Task: estimate the HISS+SOC result for the ZnMg$_{2}$SSe$_{2}$ (100) surface [Cmc2$_{1}$] (film 18.5 angstroms in thickness) (remark: doubtful: it includes the strain energy of another functional's geometry).
Answer: surface energy per unit area 0.53 J/m^2

Q: What does r2SCAN give for the GaAgV$_{4}$C$_{2}$ (11$\bar{2}$0) surface [P$\bar{6}$m2] (film 4.3 angstroms in thickness)?
A: The surface energy per unit area is 2.48 J/m^2.